## amorphous Ga-Zn oxide (Ga:Zn = 5:1), Ga atom (with a share of the trapped electrons; neighbours O at 1.86, 1.93 and 1.93 Å; nearest metal Ga at 2.46 Å; 1.7 Å from the defect) at an O vacancy with one H 2.1 Å away (charge -1; as H on metal; the missing O was bonded to 3 Ga; the metals nearest to the vacant site are Ga at 1.5 Å, Ga at 1.7 Å, Ga at 2.5 Å, Ga at 3.5 Å and Zn at 3.5 Å)
LAK on r²SCAN geometries results
remark: such values missed their lab check; a learned potential made the glass; metals trap two of the electrons
gallium-71 quadrupolar coupling C_Q: -27.1 MHz
electric-field-gradient (EFG) asymmetry η: 0.39

## amorphous In-Ga oxide (In:Ga = 1:5), Ga atom (bonded to 5 O and 1 H; to 6 O without the defect; 2.19 Å from the defect) at an O vacancy holding one H (charge -1; as H on metal; the missing O was bonded to 3 Ga; nearest metals Ga at 2.0 Å, Ga at 2.2 Å, Ga at 2.2 Å, Ga at 3.4 Å and In at 3.5 Å)
LAK on r²SCAN geometries results
remark: such values missed their lab check; a learned potential made the glass; it may ionize in a larger cell; metals trap two of the electrons, and in HSE06 such forms are almost never as stable as charge +1
gallium-71 quadrupolar coupling C_Q: -15.1 MHz

## Ga-Zn-O in the amorphous phase (Ga:Zn at. ratio 2:1), Ga atom (bonded to 4 O at 1.81 to 1.86 Å), pristine, quenched model 6
HSE06 on r²SCAN geometries results
remark: such values missed their lab check; a learned potential made the glass
gallium-71 quadrupolar coupling C_Q: 19.0 MHz